TiO₂:Al (rutile, 4 Al_Ti + 2 V_O in 12 f.u.), one quasi-random cell, stress-free, space group Pm, the ideal rutile cell's axes a ≤ b, single domain at 0 K and fixed strain / DFT-LDA (remark: the same calculation in r2SCAN+rVV10 missed its lab check; undoped rutile TiO2 comes out much too soft) / lowest eigenvalue of ε(0): 31.2 / middle eigenvalue of the static dielectric tensor: 36.4 / largest eigenvalue of the static dielectric tensor: 40.2
S-doped Σ9 (114)[11̄0] symmetric tilt grain boundary of fcc Ir, Γ = 1/1.25 atoms/nm² / DFT (r2SCAN) (remark: this method missed its lab check) / E_seg at the most favorable segregation site, relative to a substitutional site in bulk Ir (negative if bound): -1.72 eV
F⁻ coordination to aqueous [FeF₃(H₂O)₃] forming [FeF₄(H₂O)₂]⁻ with loss of H₂O / r2SCAN-D4/SMD//B3LYP-D4 with 12 explicit outer waters (remark: the same calculation in ωB97M-V/SMD missed its lab check; the method's mean absolute error on like measurements is 1.9 log units) / log K for binding at 25 °C: 1.8
Pd2Si [P-62m], free-standing 0.47 nm diameter [2-1-10] nanowire, 8 atoms per repeat, as Pd5Si3 / DFT (r2SCAN) (remark: partly reconstructed from the ideal cut; magnetic here, unlike the bulk, perhaps spuriously; functionals differ widely on its moments) / highest atom-resolved magnetic moment: 0.11 μ_B / minimum local magnetic moment (negative if antiparallel to the largest): 0.03 μ_B / signed sum of atomic magnetic moments in the 8-atom cell: 0.69 μ_B
the reaction Ta(N(CH3)2)(NH3)* → Ta(N(CH3)2)(NH2)* + H* on N-terminated ε-TaN(10-11) / optB88-vdW//rev-vdW-DF2 (remark: the same calculation in rev-vdW-DF2 missed its lab check) / E_a from the adsorbed reactant: 0.79 eV
complexation reaction [La(H₂O)₉]³⁺ + C₆H₄O₂²⁻ = [La(C₆H₄O₂)(H₂O)₇]⁺ + 2 H₂O in water, ligand, in any protonation state: catecholate / ωB97M-V/C-PCM//B3LYP-D4 with no outer waters (remark: the same calculation in ωB97M-V/SMD missed its lab check) / log K for binding at 25 °C: 34.3
CsHgBr₃ [#221], DFT-r2SCAN optimised crystal structure / PBEsol + Boltzmann transport with a constant mean free path (remark: not checked against measurements; without dispersion, so weakly bound layers or chains may lie too far apart) / transverse orbital magnetoresistance Δρ/ρ at Bλ = 100 T nm (averaged over three axes): 2.2 % / transverse orbital magnetoresistance Δρ/ρ at Bλ = 1000 T nm (averaged over three axes): 70 % / longitudinal orbital magnetoresistance Δρ/ρ at Bℓ = 100 T nm, averaged over three axes: 0.19 % / longitudinal orbital magnetoresistance Δρ/ρ at Bℓ = 1000 T nm, averaged over three axes: 0.90 %
Al₃Sc(111)/SiO₂(0001) coincidence interface (α-quartz, O-terminated), Cu on Sc site, most energetically favourable site, 1 impurity atom per 0.87 nm², cell matching 3:4, misorientation 30°, strain on SiO₂ 1.7%/1.7% / DFT (r2SCAN) (remark: an idealized interface, with no sites tried inside the SiO2; the partner has distorted; a lower structure may exist) / shortest Cu-Al distance from the solute: 2.39 Å / Bader charge of solute Cu: -2.71 e / Voronoi volume V_V of solute Cu: 15.3 Å³
Si0.5Ge0.5(100)-(2×1), with one Cl on each dimer atom, etch step (*Ge)(*Si)(*SiCl)GeCl + HCl(g) → (*Ge)(*SiCl)GeCl2 + *SiH (HCl breaking the Ge-Si back bond), at the Ge that starts bonded to Cl at 2.16, Si at 2.41, Si at 2.47 and Ge at 2.44 Å, whose 2.41 Å bond breaks, 1.22 nm² cell / RPBE//r2SCAN+rVV10 (remark: not checked against measurements; one random arrangement of the alloy) / pre-reaction adsorption energy (negative = favorable): 0.07 eV / ΔE_rxn (separated reactants → product, best site found): 1.01 eV
Heusler LiAg₂In, (001) single crystal, transport along [110], fully diffuse surface scattering (p = 0) / r2SCAN + a Boltzmann size-effect model (remark: not checked against measurements; its bulk resistivity comes from a calculation that missed its lab check) / 295 K resistivity of a square nanowire, 5 nm × 5 nm cross-section: 27.3 μΩ cm / 295 K resistivity of a square nanowire, 10 nm × 10 nm cross-section: 17.1 μΩ cm / 295 K resistivity of a square nanowire, 20 nm × 20 nm cross-section: 11.9 μΩ cm
the gas-phase reaction Co(acac)2 + NH3 → Co(NH2)(acac) + Hacac, acac: acetylacetonato / ωB97M(2)//PBE0-D3(BJ) (remark: not checked against measurements) / reaction enthalpy change, ΔH_rxn (298 K): 159.0 kJ/mol
gas-phase dissociative ionization e⁻ + InH(OMe)2 → InH(OMe) + OCH3⁺ (rearranged) + 2 e⁻ / PBE0-D3(BJ)//ωB97X-D3(BJ) (remark: not checked against measurements) / minimum energy thermochemically required for the reaction at 0 K: 10.25 eV
bare TiN(100) slab, reaction SiMe3(NMe2) → SiMe3* + NMe2* (SiMe3(NMe2) = (dimethylamino)trimethylsilane), lateral cell area: 1.16 nm² / r2SCAN+rVV10 (remark: not checked against measurements) / reaction energy with the products still adsorbed, referenced to the separated reactants: -0.57 eV
clean (110) surface of RuAl, surface Ru atom (bonded to 6 Al and 4 Ru, and to Si of the adsorbate; 0.1 Å above the adsorbate-free surface's top heavy atom) beside reacted SiH2 (split into SiH (on Ru) and H (on Ru)), areal coverage of 1.00 per square nanometer / r2SCAN ΔSCF on r2SCAN+rVV10 geometries (remark: its lab check passed, but had no case like this; its calibration, in a metal, may not carry over; other products may be lower) / Ru 3d5/2 core-electron binding energy (CEBE) from E_F on a scale anchored to one measured line: 278.89 eV
splitting of the silicon–fluorine bond of Si(SiH₃)₃–F (a cluster mimicking silicon etched with a halogen) by solvent water with assistance from H₃PO₄, direct mechanism with no adduct intermediate, 3 additional explicit waters, etchant concentration 1 mol/L / r2SCAN-D4/SMD//B3LYP-D4 (remark: this method missed its lab check) / free energy of the pre-reaction complex with respect to the isolated reactants at 25 °C: 25.0 kJ/mol / free-energy barrier from the separated reactants at 25 °C for forming Si–O and breaking Si–F with 4 H transfers: 68.8 kJ/mol / free energy of the product complex with respect to the isolated reactants at 25 °C: 19.9 kJ/mol
an O vacancy holding one H in amorphous Sn-Zn oxide (Sn:Zn = 1:2), charge 0, with H bonded to Zn at 1.70 Å, Zn at 1.96 Å, Sn at 2.01 Å, and 2.52 Å from the nearest O / DFT (r2SCAN) (remark: a learned potential made the glass) / Q_B(H): -0.48 e
Cr3Si-type trimolybdenum silicide, DFT-r2SCAN optimised crystal structure / DFT (PBEsol) / resistivity–mean free path product, constant-λ approximation: 9.69 ×10⁻¹⁶ Ω m²
amorphous In-Zn oxide (In:Zn = 1:1), O atom (of a hydroxyl; neighbours Zn at 2.02 Å (which has 4 O), In at 2.19 Å (6 O); H at 0.993 Å; 0.99 Å from the defect) at interstitial H (charge -1; as a hydroxyl; nearest metals Zn at 2.5 Å, Zn at 2.5 Å, Zn at 2.6 Å, In at 2.6 Å and In at 2.6 Å) / HSE06 ΔSCF on r2SCAN geometries (remark: a learned potential made the glass; metals trap two of the electrons, and in HSE06 such forms are almost never as stable as charge +1; without the cell's charged background, about 0.2 eV higher per unit of positive charge) / O 1s chemical shift in binding energy, referenced to the average of all O sites in the defect-free film: 0.43 eV
2H-MoSe₂ (space group P63/mmc) with Ta replacing 4.17% of the Mo atoms (6.7×10²⁰ cm⁻³), layered bulk, periodic dopants (q = 0), undoped r2SCAN+rVV10 cell, w/o SOC / HSE06 on r2SCAN+rVV10 geometries (remark: this method missed its lab check; the sampled k-points may miss some valleys) / conductivity effective mass of the undoped host with an equal hole concentration in jellium: 0.884 m₀ / unscreened intraband plasma energy ħω_p of the undoped host cell charged with an equal number of holes in jellium: 1.02 eV
elementary step CH₃CHCH* + * → CH₃CCH* + H* on Mo(110) / harmonic transition-state theory on RPBE//rev-vdW-DF2 (remark: no saddle, as the path falls straight to the products) / log10 of the reverse rate constant in s⁻¹ at 300 °C, per site at unit coverages: 2.7
pristine Ru(0001), reaction Ru(EtCp)2 → C14H17Ru* + H* (by C-H scission; Ru(EtCp)2 = bis(ethylcyclopentadienyl)ruthenium) at a full inhibitor layer of methoxytrimethylsilane (bound by SiMe3(OMe) → SiC4H11O* + ½ H2; 2.5 per nm²), lateral cell area: 1.57 nm² / optB88-vdW//r2SCAN+rVV10 (remark: not checked against measurements) / reaction energy with the products still adsorbed, referenced to the separated reactants: -0.27 eV
gaseous HfMeCl2, name: dichloro(methyl)hafnium / r2SCAN-D4//ωB97X-D3(BJ) (remark: not checked against measurements) / first vertical ionization energy: 7.74 eV / IP_ad: 7.24 eV / electron affinity (vertical): 0.84 eV / adiabatic electron affinity E_ea: 0.85 eV / VDE (anion): 0.95 eV
the reaction Rh(cod)* → Rh(cyclo[CH2CH2CHCHCH2CHCHCH])* + H* on Rh(211), cod: 1,5-cyclooctadiene / optB88-vdW//rev-vdW-DF2 (remark: this method puts whole depositions too far uphill) / Δ_rE for separately adsorbed species: -0.11 eV
regular network Zn-O bond near the interface of a-InGaZnO₄ with an a-SiO₂ overlayer, 0.6 Å into the amorphous SiO2 from interface 1, total charge 0, reaction: Zn-O + H2O → Zn-OH + H-O / RPBE + transition-state theory with a kT/h prefactor (remark: one path at one site in one model; the bonds that change differ from those named; not checked against measurements) / lg(k_f/s⁻¹), ZPE-corrected, at 125 °C: -18.4 / lg(k_f/s⁻¹), ZPE-corrected, at 400 °C: -5.4